Computed values

| Compound | Symmetry | Case | Theory | CBM depth below vacuum [eV] |
|---|---|---|---|---|
| La2MgRuO6 | R-3 | (10-11) surface, ending in half a plane of Ru over O, from the bulk band edges | DFT-HSE06 | 2.5 |